DFT results

We ran DD-r2SCAN on B_Si–Cl_C in 4H-CSi (in its lowest form at each charge) (remark: not checked against measurements) and found that its lowest principal value of the elastic dipole (positive if it expands the crystal) (charge +1, Fermi level at the valence band top) is 0.1 eV, its middle principal value of the elastic dipole (positive if it expands the crystal) (charge +1, Fermi level at the valence band top) is 6.5 eV and its highest principal value of the elastic dipole (positive if it expands the crystal) (charge +1, Fermi level at the valence band top) is 12.9 eV.
We ran harmonic transition-state theory on r2SCAN+rVV10//rev-vdW-DF2 on the AlCl2* → AlCl* + Cl* step on the (001) face of Al/Cu-terminated η2-CuAl, indexed with b < c < a (remark: the same calculation in rev-vdW-DF2 missed its lab check on barriers) and found that its log10 of the forward rate constant in s⁻¹ (200 °C) is 5.9, its log10 of the forward rate constant in s⁻¹ (300 °C) is 7.2, its log10 of the forward rate constant in s⁻¹ (400 °C) is 8.1 and its log10 of the backward rate constant in s⁻¹ (300 °C, per site at unit coverages) is 8.1.
When a Ga atom (bonded to 4 O; 3.84 Å from the defect) at an O vacancy holding one H (charge +1; as H on metal; the missing O was bonded to 2 Ga and 1 Zn; nearest metals Ga at 1.8 Å, Zn at 2.0 Å, Ga at 3.1 Å, Ga at 3.5 Å and Zn at 3.6 Å) in amorphous Ga-Zn oxide (Ga:Zn = 1:1) is calculated with HSE06 on r2SCAN geometries (remark: such values missed their lab check; a learned potential made the glass), the quadrupole coupling C_Q of ⁷¹Ga is 18.1 MHz.
When the reaction Si-O + HBr → Si-Br + H-O of one molecule with one Si-O bond in La2Si2O7 glass (mean over 2 typical bonds) is calculated with r2SCAN+rVV10 (remark: this method missed its lab check on reaction energies; a learned potential made the glass; the search is unsure in glasses with a metal; many such bonds gave no path), the reaction energy (from the free gas and the empty glass, negative if favourable) is 0.90 eV.